Computed values

tetragonal WGeSi (space group I4mm) was studied in AM05, where its DOS near EF (about ±0.4 eV) equals 0.188 states/eV per atom.
A (11-20)-oriented surface of trigonal FeNiCu (space group P3m1) (3.7 Å thick) was studied in PBEsol, where its workfunction equals 4.39 eV.
Nb substituting for Ti (next to 6 Al and 8 Ti) in Ti4MoAl3 (space group Cm) (under -3% of biaxial strain in the (100) plane (on the ordered crystal's own axes), 12.5% Nb) was studied in PBEsol, where its DOS near EF (about ±0.4 eV) equals 0.888 states/eV per atom.
A neutral C interstitial in Ti6CN5 (space group P-1) (24-atom cell, from the pure elements) was studied in PBEsol, where its energy of formation equals 6.11 eV.
Within PBE+D3(BJ), neutral interstitial F in SiS2-type beryllium bromide (30-atom host supercell) is found to have a net μ_spin per cell of 1 μ_B and a maximum local spin moment of 0.125 μ_B.
B2 ScCu (space group Pm-3m) was studied in PBE, where its DOS near EF (about ±0.2 eV) equals 0.698 states/eV per atom and its avg. Fermi velocity vF equals 4.823 10⁵ m/s.
Within PET-OMat-S (machine-learned potential), a (110)-oriented surface of orthorhombic FeNiB (space group Fmmm) (3.6 Å thick) is found to have a surface formation energy of 2.30 J/m2.
A (11-20)-oriented surface of trigonal ordered Hg0.5Zn0.5Se (space group P3m1) (8.3 Å thick) was studied in LDA, where its calculated lowest direct band-gap energy E_dir equals 1.140 eV.
Within HSE06@PBE, a (110)-oriented surface of zircon-type ZrSiO4 (7.0 Å thick) is found to have a calculated Eg of 6.22 eV. In experiments on bulk ZrSiO4 (body-centred tetragonal, I41/amd), the band gap is 6.5 eV (approximate experimental value).
Within PBE, a (110)-oriented surface of orthorhombic BC2N (space group P2221) (10.2 Å thick) (remark: doubtful: it includes the strain energy of another functional's geometry) is found to have a surface formation energy of 3.04 J/m2.
The neutral Pb self-interstitial in trigonal Ag5SnPbO6 (space group P312) (26-atom host supercell) was studied in LDA, where its DOS near EF (about ±0.4 eV) equals 0.129 states/eV per atom.
Cd at the In position in orthorhombic InSe (indium monoselenide) (space group Pnnm) (1-in-16 replacement) was studied in PBEsol, where its substitution energy equals 0.68 eV.